{"formula": "triethylgallium on clean aluminum (111)", "case": "coverage 0.91 per nm², reacted: split into GaC4H10 (on Al) and C2H5 (on Al), 1 Ga-C bond opened", "xc": "vdW-DF2", "remark": "the same calculation in r2SCAN+rVV10 missed its lab check; other products may be lower", "E_ads for reactive adsorption from the gas phase (negative if exothermic) [eV]": -0.87}
{"formula": "ZnEt2 adsorbed on GaAs(100)-(2×2), ending in As-S pairs", "case": "coverage 0.78 per nm², reacted: split into ZnC2H5 (on As and S) and C2H5 (on As), 1 Zn-C bond opened", "xc": "HSE06-D3//r²SCAN+rVV10", "remark": "not checked against measurements; other products may be lower", "E_ads for reactive adsorption from the gas phase (negative if exothermic) [eV]": -2.60}